DFT results

## SnCl4 on unpassivated, bare W(110), coverage 0.88 per nm², reacted: split into Sn (on W) and 4 × Cl (on W), 4 Sn-Cl bonds opened
r2SCAN+rVV10 results
shortest bond from adsorbate Sn to surface W: 2.73 Å
shortest bond from adsorbate Cl to surface W: 2.46 Å